compound	symmetry	theory	result
(NO2)IrF6	Cmmm	r2SCAN+rVV10	net spin moment 0.00 μ_B/atom
Sr3Y2BiCu3FeO12	#38	r2SCAN+U	V/N 13.0 A^3/atom
MgW2Ir3	P4/mmm	DFT (r2SCAN)	perceptual lightness L* 81; a* (CIELAB colour) -3; CIELAB yellow-blue coordinate b* 0.00; C* 3
Ni2RhCu	#139	DFT (r2SCAN)	ρλ product along the least favorable axis 11.9 ×10⁻¹⁶ Ω m²; degree of transport spin polarisation 19 %